hexagonal YHBrI [P6$_3$mc] was studied in rVV10, where its elastic constant C13 equals 9.88 GPa, its elastic constant C33 equals 36.51 GPa, its elastic constant C44 equals 7.60 GPa and its Poisson's ratio (Hill average) equals 0.262. Within DFT-HSE06, trigonal SrBi$_2$O$_6$ [P$\bar{3}$1m] is found to have a theoretical band gap of 2.87 eV. In the lab, SrBi2O6 (P-31m) shows an optical gap of 2.0 eV (diffuse reflectance). L12 PtPd3 [Pm-3m] was studied in DFT (LDA) (remark: without LO-TO splitting), where its top optical phonon equals 231 cm-1. triclinic AuAsSe$_4$ [P$\bar{1}$] was studied in rVV10, where its mean electron mass equals 0.60 m_e.